First-principles data

Calculations on O on N's site with added H near the interface of Si3N4 on the polar faces of GaN (3.9 Å into the GaN from interface 1, the Ga face, (0001), of GaN against Si3N4) with HISS (remark: one site in one model; shallow levels aren't counted) yield a stable charge with the Fermi level at the VBM of GaN of 2 e and a stable charge with the Fermi level at the CBM of GaN of 0.00 e. Calculations on a Ga vacancy with 2 extra H atoms near the Al₂O₃/GaN(0001) interface (0.8 Å into the GaN from interface 1, the Ga face, (0001), of GaN against Al2O3) with r2SCAN (remark: one site in one model; shallow levels aren't counted; includes a wider rearrangement of the stack) yield a stable charge with the Fermi level at the VBM of GaN of 4 e and a stable charge with the Fermi level at the CBM of GaN of -1 e.